{"compound": "Zr3Ge", "space_group": "P42/n", "system": "face: (1 1 0)", "method": "r2SCAN", "contribution of {110} to the surface area of the equilibrium crystal shape (ECS) [%]": 19}
{"compound": "magnesium zinc telluride (MgZnTe2)", "space_group": "No. 115", "system": "face: (1 1 0)", "method": "r2SCAN+rVV10", "contribution of {110} to the surface area of the equilibrium crystal shape (ECS) [%]": 0.0}